Crystal  Symmetry  System  Functional  Remark  Result
gallium(III) nitride (GaN)  P6₃mc, No. 186  (101̄0) cleavage with H occupying interstitial sites on the fracture plane, wurtzite-type, 1 H per planar primitive cell (6.04 at./nm²), electrically neutral cell, fracture through the 1.84 Å gap between atomic planes, Ga and N in the outermost layer of each face  DFT (r2SCAN)  -  maximum atomic moment m_max in the large-separation limit of rigid cleavage 0.24 μ_B
adsorbed (CH₃)₂NNH₂ on Ru(0001) bearing 1.3 preadsorbed 1,5-cyclooctadiene (cod) molecules per nm²  -  1.59 nm² cell, cod: 1,5-cyclooctadiene  optB88-vdW//rev-vdW-DF2  the same calculation in rev-vdW-DF2 missed its lab check on clean surfaces  ΔE_ads (negative for stable adsorption) -1.46 eV
GaF₃ (011̄2) facet at its site of sixfold coordination  -  reaction Ga(C2H5)2* + F* + C2H6(g) → Ga(C2H5)3* + HF(g) at a top Ga atom (originally bonded to 6 F), lateral cell area of 2.01 nm²  RPBE//r²SCAN+rVV10  not checked against measurements; a state may be metastable  energy change on ligand uptake 1.63 eV
the aqueous cleavage of the Si-O bond of Si(SiH3)3-OH (a cluster model of silicon) by water  -  3 further explicit waters, in pure water, associative path  ωB97M-V/SMD//B3LYP-D4  this method missed its lab check  gas-phase electronic energy term in the Gibbs free energy barrier ΔG‡ at 25 °C 69.4 kJ mol⁻¹; continuum solvation contribution to the Gibbs energy of activation at 25 °C -16.4 kJ mol⁻¹; ΔZPE‡ at 25 °C -1.2 kJ mol⁻¹; thermal enthalpy contribution to the Gibbs free energy of activation at 25 °C -3.3 kJ mol⁻¹; entropy term (-TΔS) of the free energy barrier at 25 °C 52.3 kJ mol⁻¹
cobalt monoaluminide (CoAl)  Pm3̄m, No. 221  bound He–vacancy pair, with the vacancy on the Co site,, 8 Al and 6 Co around He, counting the energy to form the vacancy, He dissolved from its own gas, removed Co placed in a pure Co reservoir  r²SCAN+rVV10 on rescaled r²SCAN geometries  not checked against measurements; run without spin, though r2SCAN would give the crystal moments  solution energy without ZPE correction 3.15 eV; energy of dissolution (r2SCAN ZPVE included) 3.25 eV
C  Fd-3m  B on C's site next to interstitial H, net spin 0 μB at charge 0 and 1 μB at charge -1  HISS  the pair isn't bound at some charges; such values missed their lab check  vertical absorption energy for exciting an electron from the defect at charge -1 to the conduction band 3.13 eV; vertical photoluminescence energy for hole capture at charge -1 2.89 eV
monoclinic hafnium dioxide  -  N_{O}-Zr_{Hf} pair, charge 0, spin 1/2, on the O site with 3 Hf at a mean 2.08 Å, about C1 symmetry, nucleus: O with 1 Zr at 2.04 Å and 2 Hf at 2.05 to 2.15 Å, 2.79 Å from the atom with the most spin  hybrid DFT (HSE06)  this charge is never the stable one  ¹⁷O principal hyperfine coupling constant (smallest in magnitude) -5.77 MHz; ¹⁷O principal hyperfine coupling constant (middle by magnitude) -6.07 MHz; largest-magnitude principal value of the ¹⁷O hyperfine tensor -22.3 MHz; core-polarisation term of the isotropic ¹⁷O HFCC 4.39 MHz
gaseous Si(CF3)2  -  name: bis(trifluoromethyl)silicon  binary-encounter-Bethe (BEB) theory on G0W0 levels//ωB97X-D3(BJ)  not checked against measurements  k_iz (Maxwellian, T_e = 2 eV) 1e-16 m³/s; k_iz (Maxwellian, T_e = 3 eV) 1.1e-15 m³/s; k_iz (Maxwellian, T_e = 5 eV) 8.8e-15 m³/s; k_iz (Maxwellian, T_e = 10 eV) 6e-14 m³/s
Aurivillius-phase SrBi2Ta2O9  Cmc21  Pt on Ta's site  r²SCAN with HSE06 band edges  a charge may not be stable  zero-phonon line for electron capture in charge state 0 2.55 eV; lattice relaxation energy for electron capture by the 0 charge state 0.74 eV; mean phonon energy of the q → q − 1 electron-capture transition with q = 0 65 meV; lower limit of the Huang-Rhys parameter for electron capture at q = 0 11.4; classical barrier for nonradiative electron capture in the 0 charge state 1.12 eV; emission FWHM at room temperature for electron capture in charge state 0 0.56 eV
N diffusion along the Σ13 (320)[001] symmetric tilt grain boundary in fcc Cu  -  -  DFT-PBEsol  the same calculation in r2SCAN missed its lab check  activation energy for diffusion along [001] (including any defect formation energy) 0.70 eV; activation energy for diffusion along [23̄0] (including any defect formation energy) 1.34 eV; activation energy difference relative to bulk diffusion, along the easiest direction -0.39 eV; minimum Q_gb plus segregation energy, relative to lattice diffusion -1.17 eV
aqueous etching of the Si-Si bond of an edge Si(OH)F-Si on a ten-atom silicon cage capped with H (a cluster model of a (100) silicon face) by neutral HF with H₃O⁺  -  explicit solvation by 3 extra waters, 1 molar etchant in preassociated form, associative channel, distinct from the lowest channel identified  r²SCAN-D4/SMD//B3LYP-D4  this method missed its lab check  Gibbs free energy barrier at 25 °C (largest rise from the reactants or any preceding minimum) 92.2 kJ mol⁻¹
Cu-on-Ga substitutional defect near the amorphous Al₂O₃/amorphous InGaZnO₄ heterointerface  -  0.5 Å from interface 2 in a-InGaZnO₄, coordinated by 5 O  hybrid DFT (HSE06)  one site in one model  effective correlation energy U_eff at charge state -1 1.86 eV
monoclinic (P21/c) HfO2 with Al on 6.25% of the cation sites and Nb on 6.25% of the cation sites  -  clamped to the polar phase's (001) plane at 0% biaxial strain, in its own lowest orientation, one quasi-random Hf28Al2Nb2O64 cell  r²SCAN+rVV10  not checked against measurements  energy referenced to the polar Pca21 film -28.5 meV per formula unit
Si₃N₄ on polar-face GaN  -  Si atom (bonded to 3 N at 1.71 to 1.79 Å; 1.6 Å from the defect's centre; 4.4 Å into the amorphous Si3N4 from the interface at the Ga face (0001) of GaN) at an N vacancy (charge +1; 3.4 Å into the amorphous Si3N4 from the interface at the Ga face (0001) of GaN) in a stack  HSE06 ΔSCF  atoms' shifts narrowly missed their lab check; one small model of the interface; the frozen core made Si's shifts 12% too large in test molecules  XPS binding-energy shift of Si 2p from the same atom's defect-free value 0.15 eV
Al₇BN₈  Cm, No. 8  Coᵢ, atomically ordered alloy, each species in equilibrium with its pure elemental phase  hybrid DFT (HSE06)  a lower state may be missing; a hybrid suits this metal reservoir poorly; not checked against measurements  defect formation energy at mid-gap 2.32 eV; most stable charge state with the Fermi level at midgap 1 e; defect formation energy ΔH_D,q (q = +3, E_F = E_V) -1.27 eV; defect formation energy ΔH_D,q (q = +2, E_F = E_V) -1.01 eV; defect formation energy ΔH_D,q (q = +1, E_F = E_V) -0.20 eV; defect formation energy ΔH_D,q (q = 0, E_F = E_V) 2.49 eV
hydroxylated β-Ga2O3(010), with 5.8 terminal OH and 5.8 bridging OH per nm²  -  reaction O-H* + WF6 → O-WF5* + HF (first ligand exchange), 1.37 nm² cell  transition-state theory on HSE06-D3(BJ)//r²SCAN+rVV10  r2SCAN+rVV10 missed its lab check on barriers; a higher saddle may lie on the way; a lower path may exist  log10(rate/s⁻¹) per free site from the gas at 1 Torr, 300 °C 4.4; log10(rate/s⁻¹) per free site from the gas at 1 Torr, 400 °C 3.8